Simulation summary

When 4H-SiC (P63mc) with Mn on 2.78% of the Si sites (1.3×10²¹ cm⁻³) (periodic array of neutral dopants, site beside 4 C (quasi-cubic), at the undoped r2SCAN lattice, site symmetry 3m, no spin-orbit coupling) is calculated with HSE06 on r2SCAN geometries (remark: not checked against measurements), the calculated forbidden energy gap of the dopant-free host is 3.137 eV.
When Sn-doped α-Ga$_2$O$_3$ (R-3c) with 6.25% of the Ga sites substituted (2.6×10²¹ cm⁻³) (periodic array of neutral dopants, at the undoped r2SCAN lattice, no spin-orbit coupling) is calculated with TASK on r2SCAN geometries (remark: not checked against measurements), the calculated forbidden energy gap of the dopant-free host is 4.581 eV.